DFT results

formula & space group & theory & ratio of the largest to the intermediate principal plasma frequency \\
\hline
Lu4CuTe8 & Pm & r2SCAN+rVV10 & 18.4 \\
RbK2PtGe4 & Pmmn & r2SCAN+rVV10 & 4.2 \\